Calculated properties

TiC (titanium monocarbide) (Fm$\bar{3}$m, no. 225), bound I–vacancy pair, with the vacancy on the C site,, I coordination: 6 Ti + 12 C
functional: DFT-r2SCAN
minimum I-Ti distance: 2.46 Å
minimum I-C distance: 3.09 Å
I–vacancy distance (vacancy on the nearest ideal C site): 0.00 Å

TiSi (titanium monosilicide) (Pnma, no. 62), iodine hopping between interstitial positions, at rest I takes a site of Si and pushes that atom out, at the highest saddle for diffusion along [100], I next to 6 Ti and 3 Si, host Si/Ti displaced off the lattice sites
functional: DFT-r2SCAN
minimum I-Ti distance: 2.49 Å
minimum I-Si distance: 2.84 Å
I–vacancy distance (vacancy on the nearest ideal Si site): 0.43 Å
shortest I–V_Ti distance: 3.1 Å